Calculated properties

Calculations on a neutral O interstitial in GeSiO4 in Cmmm (24-atom cell, from the pure elements) with PBE yield a formation energy of 3.9 eV.
Calculations on the (0001) surface of RbSn3 in P63/mmc (8.1 Å film) with PET-MAD-S 1.6 (machine-learned potential) yield a surface energy of 0.3 J/m2.
Calculations on the (100) surface of YSc2In2N5 in C2/m (9.5 Å film) with PBE yield a computed band gap of 0.0 eV.
With LDA, we obtain for Li2N2SO5 in C2 a formation energy of -1.1 eV/atom.
With PBEsol, we obtain for a neutral vacant N site in rhombohedral GaAlNAs in #160 (28-atom cell) a density of states within about 0.4 eV of the Fermi level of 0.155 states/eV per atom.
Calculations on orthorhombic CsRbTl$_2$BrCl$_5$ in #44 with MACE-MPA-0 (machine-learned potential) yield a volume of 38 Å³/atom.
Calculations on a (110)-oriented slab of Li$_2$AgCd (about 9 Å thick, with Hg for the outermost Ag) with r2SCAN yield a computed band gap of 0.0 eV.
With PBEsol, we obtain for orthorhombic LuAgSe$_2$(001) in #19 (20.1 Å film) a surface energy of 0.5 J/m2.
With PBEsol, we obtain for a Pb-for-Sb substitution (site 2 of 2) in a sheet of GeSb$_2$Te$_4$ (25% Pb) (remark: doubtful) a work function of 4.9 eV.
Calculations on a neutral vacant Ru site (next to 6 Ge, 6 Ru and 1 Si) in rhombohedral ordered RuGe$_{0.75}$Si$_{0.25}$ in #146 (32-atom cell) with PBEsol yield a mean outward shift of the defect site's first shell of neighbours of -0.066 Å and a largest shift of a host atom of 0.199 Å.
With r²SCAN+D3(BJ), we obtain for a 2D sheet of monoclinic W$_2$Mo$_2$S$_5$Se$_3$ in #8 (1 layer) a computed band gap of 1.8 eV.
Calculations on tetragonal Mg$_2$SnSiN$_4$(100) in #82 (7.1 Å film) with r²SCAN+D3(BJ) (remark: doubtful: it includes the strain energy of another functional's geometry) yield a surface energy of 3.4 J/m2.
Calculations on Ti2S3Te in P3m1 with LDA yield a density of states within about 0.4 eV of the Fermi level of 0.648 states/eV per atom.
With PBEsol, we obtain for Ba2ZrPbO6 in Fm-3m a lattice constant a of 8.451 Å.
Calculations on monoclinic HfZrNbTe$_6$ in #8 with PBE+D3(BJ) yield a lattice constant a of 19.68 Å, a lattice constant b of 3.779 Å, a lattice constant c of 6.541 Å, a density of 7.704 g/cm³, a mean distance to the nearest neighbour of 2.833 Å and a β of the conventional cell of 90.05 °.
Calculations on a Te-for-Se substitution (site 2 of 2) in monoclinic KSbSe$_2$ in #13 (1 in 16) with MACE-MPA-0 (machine-learned potential) yield a substitution energy of 0.4 eV.